{"compound": "oxygen adatom on oxygen-precovered rhodium (211) (15.0 × 10¹⁴ preadsorbed atoms/cm²)", "system": "in-plane cell area 1.07 nm²", "method": "RPBE//rev-vdW-DF2", "remark": "the same calculation in rev-vdW-DF2 missed its lab check on clean surfaces; the search may have missed a lower arrangement of the layer", "formation energy (against H2O(g) and H2(g)) [eV]": 2.40, "change in adsorption energy from the clean surface (positive if weaker) [eV]": 2.03}